Computed values

Within r2SCAN+rVV10, Ca₆N [P3̄m1, no. 164] is found to have a largest local moment of 0.04 μ_B, a magnetic polarization J of 0.01 T and a spin polarization ratio at the Fermi energy (absolute value) of 11 %.